{"compound": "alpha-tungsten diphosphide", "system": "r2SCAN-relaxed structure, b < c < a", "method": "r2SCAN + Boltzmann transport with a constant mean free path", "remark": "this method missed its lab check; the bands' parts of the mean Hall coefficient nearly cancel, so unequal scattering could change even its sign; so anisotropic that a polycrystal's value can lie far from the mean", "apparent charge-carrier density from the modulus of the mean Hall constant at 295 K [×10²² cm⁻³]": 1.75, "Hall-effect mobility at 295 K per nm of carrier mean free path [cm² V⁻¹ s⁻¹]": 1.32}
{"compound": "cementite-type Pd3P", "system": "r²SCAN geometry, c < a < b setting", "method": "r2SCAN + Boltzmann transport with a constant mean free path", "remark": "this method missed its lab check; the bands' parts of the mean Hall coefficient nearly cancel, so unequal scattering could change even its sign", "apparent charge-carrier density from the modulus of the mean Hall constant at 295 K [×10²² cm⁻³]": 9.39, "Hall-effect mobility at 295 K per nm of carrier mean free path [cm² V⁻¹ s⁻¹]": 0.380}
{"compound": "Zr5Ir3", "space_group": "#193", "system": "DFT-r2SCAN optimised crystal structure", "method": "HSE06 + Boltzmann transport with a constant mean free path", "remark": "the same calculation in r2SCAN missed its lab check; so anisotropic that a polycrystal's value can lie far from the mean", "apparent charge-carrier density from the modulus of the mean Hall constant at 295 K [×10²² cm⁻³]": 1.89, "Hall-effect mobility at 295 K per nm of carrier mean free path [cm² V⁻¹ s⁻¹]": 1.73}
{"compound": "Ni2TaAl", "space_group": "Fm-3m", "system": "r2SCAN structure", "method": "r2SCAN + Boltzmann transport with a constant mean free path", "remark": "this method missed its lab check; the lattice has imaginary phonons at 295 K in one or more functionals", "apparent charge-carrier density from the modulus of the mean Hall constant at 295 K [×10²² cm⁻³]": 2.23, "Hall-effect mobility at 295 K per nm of carrier mean free path [cm² V⁻¹ s⁻¹]": 2.33}
{"compound": "SrBi3", "space_group": "#221", "system": "DFT-r2SCAN optimised crystal structure", "method": "HSE06 + Boltzmann transport with a constant mean free path", "remark": "the same calculation in r2SCAN missed its lab check; without dispersion, so weakly bound layers or chains may lie too far apart", "apparent charge-carrier density from the modulus of the mean Hall constant at 295 K [×10²² cm⁻³]": 4.68, "Hall-effect mobility at 295 K per nm of carrier mean free path [cm² V⁻¹ s⁻¹]": 1.02}
{"compound": "La2InSi2", "space_group": "#55", "system": "r²SCAN geometry, c < a < b setting", "method": "LAK + Boltzmann transport with a constant mean free path", "remark": "the same calculation in r2SCAN missed its lab check; so anisotropic that a polycrystal's value can lie far from the mean", "apparent charge-carrier density from the modulus of the mean Hall constant at 295 K [×10²² cm⁻³]": 0.543, "Hall-effect mobility at 295 K per nm of carrier mean free path [cm² V⁻¹ s⁻¹]": 3.53}
{"compound": "AuCu3-type LuPd3", "system": "DFT-r2SCAN optimised crystal structure", "method": "LAK + Boltzmann transport with a constant mean free path", "remark": "the same calculation in r2SCAN missed its lab check", "apparent charge-carrier density from the modulus of the mean Hall constant at 295 K [×10²² cm⁻³]": 3.71, "Hall-effect mobility at 295 K per nm of carrier mean free path [cm² V⁻¹ s⁻¹]": 1.08}
{"compound": "body-centered cubic elemental tantalum", "system": "DFT-r2SCAN optimised crystal structure", "method": "r2SCAN+SOC + Boltzmann transport with a constant mean free path", "remark": "the same calculation in r2SCAN missed its lab check", "apparent charge-carrier density from the modulus of the mean Hall constant at 295 K [×10²² cm⁻³]": 6.63, "Hall-effect mobility at 295 K per nm of carrier mean free path [cm² V⁻¹ s⁻¹]": 2.16}
{"compound": "Hf3Cu4Si4", "space_group": "#71", "system": "r²SCAN geometry, a < b < c setting", "method": "r2SCAN + Boltzmann transport with a constant mean free path", "remark": "this method missed its lab check", "apparent charge-carrier density from the modulus of the mean Hall constant at 295 K [×10²² cm⁻³]": 2.57, "Hall-effect mobility at 295 K per nm of carrier mean free path [cm² V⁻¹ s⁻¹]": 1.39}
{"compound": "AuAl", "space_group": "#11", "system": "r²SCAN meta-GGA geometry, axes labelled c, a, b from longest to shortest", "method": "LAK + Boltzmann transport with a constant mean free path", "remark": "the same calculation in r2SCAN missed its lab check; so anisotropic that a polycrystal's value can lie far from the mean", "apparent charge-carrier density from the modulus of the mean Hall constant at 295 K [×10²² cm⁻³]": 9.74, "Hall-effect mobility at 295 K per nm of carrier mean free path [cm² V⁻¹ s⁻¹]": 0.470}
{"compound": "Nb5Se4", "space_group": "#87", "system": "DFT-r2SCAN optimised crystal structure", "method": "r2SCAN + Boltzmann transport with a constant mean free path", "remark": "this method missed its lab check", "apparent charge-carrier density from the modulus of the mean Hall constant at 295 K [×10²² cm⁻³]": 1.87, "Hall-effect mobility at 295 K per nm of carrier mean free path [cm² V⁻¹ s⁻¹]": 1.62}
{"compound": "TlCuSe2", "space_group": "#122", "system": "DFT-r2SCAN optimised crystal structure", "method": "r2SCAN + Boltzmann transport with a constant mean free path", "remark": "this method missed its lab check; its Fermi surface is small, so slight doping could change this greatly; it has a gap, or nearly one, in some functional, so may be no metal", "apparent charge-carrier density from the modulus of the mean Hall constant at 295 K [×10²² cm⁻³]": 0.00521, "Hall-effect mobility at 295 K per nm of carrier mean free path [cm² V⁻¹ s⁻¹]": 6.99}